Calculated properties

Formula; System; Theory; Remark; Marcus activation energy for hole capture by the defect in charge state -1 [eV]
monoclinic hafnium oxide; N incorporated on the O sublattice (N_O), on the O site with 3 Hf neighbours at a mean 2.08 Å, net spin 1 μB at charge 0 and 0 μB at charge -1, in a metastable form at charge -1; r2SCAN; "one charge is never the lowest (negative U); the host also self-traps holes; such barriers missed their lab check, and real ones can be far lower"; 0.03